Simulation summary

Formula & Case & Method & Remark & Result \\
\hline
W(110) with adsorbed Al(CH3)3Cl & - & optB88-vdW//rev-vdW-DF2 & the same calculation in rev-vdW-DF2 missed its lab check; a bond is so stretched that an adsorbate may be little more than its pieces; some starts fell apart, so it may be short-lived & formation energy (against Al(s), CH4(g), HCl(g) and H2(g)) -1.98 eV \\
Cp adsorbed on N/Ti-terminated TiN(100) & - & rev-vdW-DF2 & this method missed its lab check & formation energy (against CH4(g) and H2(g)) 4.79 eV \\
an interstitial O2 molecule in amorphous In-Ga-Zn oxide (In:Ga:Zn = 2:3:1) & at a site beside a void where it rests at charge 0 as a triplet O2 molecule, with O bonded to no metal, and O bonded to no metal, Fermi level at the conduction band minimum, against O2 gas & r²SCAN & a learned potential made the glass; not checked against measurements, and a related check on crystals missed; without dispersion; one site in one model & formation energy (charge 0) 0.81 eV; formation energy (charge -1) 0.47 eV; formation energy (charge -2) 0.02 eV \\
Mo(110) with adsorbed CH3C(CH3)N & - & r2SCAN+rVV10//rev-vdW-DF2 & the same calculation in rev-vdW-DF2 missed its lab check & formation energy (against CH4(g), NH3(g) and H2(g)) 0.91 eV \\